Computed values

ferroelectric orthorhombic hafnium oxide, complex of a N-for-O substitution and a N-for-O substitution, charge -1, spin 1/2, on the O site with 3 Hf at a mean 2.10 Å and the O site with 4 Hf at a mean 2.18 Å, about C1 symmetry, nucleus: Hf with 6 O at 2.02 to 2.24 Å and 1 N at 2.17 Å, 2.17 Å from the atom with the most spin | PBEsol on HSE06 geometries (remark: this charge is never the stable one; the electron may be partly the host's own; the isotropic part lacks core polarization) | ¹⁷⁷Hf isotropic hyperfine parameter a$_{iso}$: -15.7 MHz | dipolar ¹⁷⁷Hf hyperfine coupling constant T (A∥ = a$_{iso}$ + 2T): -0.52 MHz